| Formula | Symmetry | System | Theory | Remark | VBM depth below vacuum [eV] |
|---|---|---|---|---|---|
| Cd<sub>5</sub>S<sub>3</sub>Te<sub>2</sub> | Imm2, no. 44 | (100) surface plane, 4.3-Å-thick slab | HISS | - | 6.59 |
| Ga<sub>2</sub>SiSe | I-42d, no. 122 | (110) surface plane, 8.0-Å-thick slab | DFT-r2SCAN | - | 5.23 |
| Bi<sub>3</sub>GaO<sub>6</sub> | P2<sub>1</sub>/c, no. 14 | (001) surface plane, 12.2-Å-thick slab | DFT-PBEsol | doubtful: the cells may differ in a second way, such as a distortion that only some of them made, so their differences needn't come from the stated change | 4.69 |
| CaScAuTe<sub>3</sub> | P2<sub>1</sub>/m, no. 11 | (010) surface plane, 10.3-Å-thick slab | DFT-PBEsol | - | 4.51 |
| HfPdSi | P21/m | (010) surface, 3.9 Å film | DFT-r2SCAN | - | 4.56 |
| Zr2CoS4 | Cm | (010) surface, 5.4 Å film | DFT-PBEsol | - | 4.57 |
| Cu2HfS3 | P21/m | (100) surface, 18.1 Å film | DFT-HSE06 | - | 5.53 |
| cadmium monoxide (CdO) | I4/m, no. 87 | (110) surface plane, 12.8-Å-thick slab | vdW-DF3-opt2 | - | 5.65 |
| W2SnS5Te | Cm | sheet, 1 layer | r2SCAN+rVV10 | doubtful | 6.00 |
| Cd4S3Se | Pmn21 | (110) surface, 10.9 Å film | DFT-r2SCAN | - | 6.24 |
| KLi2AsBr6(11-20) slab | R-3, No. 148 | 13.4 Å thin film | TASK | - | 7.03 |
| CaLa2HfO6 | P21/c | (010) surface, 11.9 Å film | DFT-HSE06 | - | 6.20 |